Formula, Symmetry, Theory, Bulk modulus [GPa]
PdTaS2, #187, PET-OMat-S (machine-learned potential), 106
Y2ZnNi3, R-3m, HSE06, 103